compound	symmetry	system	theory	remark	result
CdAlSbSe	Pca21, orthorhombic	-	r2SCAN+rVV10	-	cell volume per atom 28.5 Å^3/atom
BiInSe	Pnma, orthorhombic	-	HSE06 with spin-orbit coupling where it matters, at 300 K	-	hole density-of-states effective mass (HSE06) 0.87 m0
CaAu4Cd2(110) slab	I4/mmm, tetragonal	-	the study of adsorption in HSE06+D4 (starting from r2SCAN's structures)	-	adsorption energy E_ads of OH calculated using HSE06 with the D4 dispersion correction -0.19 eV; ΔE_O* (HSE06+D4) 1.34 eV; oxygen adsorption energy minus OH adsorption energy from HSE06 with the D4 dispersion correction 1.52 eV
InTe5	Cm, monoclinic	He(i) defect	r2SCAN+rVV10	-	binding energy (BE) of one additional He atom -0.74 eV; relaxation volume Ω_rel of an interstitial helium atom 10.1 Å3; difference in total cell magnetic moment (with minus without one interstitial He atom) 0.00 μB
In3AlP4	P-43m, cubic	-	r²SCAN	-	magnetic moment per atom 0.00 μB per atom
Cu16Mg7FeO32	C2, monoclinic	-	r2SCAN+U	the magnetic order is undecided	magnetic moment per atom 0.07 μB per atom
GaSnSb	P-3m1, trigonal	-	r2SCAN+rVV10	-	cell volume per atom 30.8 Å^3/atom
Cu3AsTe4	Pmn21, orthorhombic	-	r²SCAN	-	shear modulus G 22 GPa; Young's modulus E 58 GPa
Pb2Pa2O7	Cmmm, orthorhombic	H(i) defect	the study of a defect (r2SCAN, against HSE06's band edges)	-	mid-gap defect formation energy in the most favourable chemical-potential limit 0.51 eV
Sc2SiSe	Cmcm, orthorhombic	-	r2SCAN+rVV10	-	shear modulus G 65 GPa; Young's modulus E 159 GPa
MnRuAs2	Pmn21, orthorhombic	-	r²SCAN	-	density 8.08 g/cm^3; ΔE vs. competing phases 54 meV atom⁻¹; E_coh 4.19 eV atom⁻¹; Fermi-level density of states 0.46 per eV per atom
GaAl31Sb16P16(11-1) slab	C2, monoclinic	-	r²SCAN	-	surface formation energy 0.79 J m-2
La2SnTe(001) slab	I41/amd, tetragonal	-	r2SCAN+rVV10	-	workfunction 3.62 eV
TiIr2	I41/amd, tetragonal	-	r²SCAN	-	cell volume per atom 14.5 Å^3/atom
SrCa3Hf4O12	Pm, monoclinic	V(O)^{0} defect, oxygen-rich environment	r²SCAN	-	E_f 7.13 eV
Ni3(AsO4)2	Cmce, orthorhombic	-	r²SCAN	the magnetic order is undecided	maximum local magnetic moment 1.66 μB; μ_0M 0.17 T; energetic preference for ferromagnetism over the lowest-lying alternative ordering -7 meV per magnetic atom